First-principles data

Crystal; Space group; Theory; Formation energy per atom [eV/atom]
digadolinium carbide; P6₃/mmc; GGA-PBE; 0.04
TlNaSe₂; R3̄m; r²SCAN; -0.66
beta-pentalithium aluminate; -; GGA-PBE; -2.21
Nb₈LaN; P4/nmm; r²SCAN; -0.25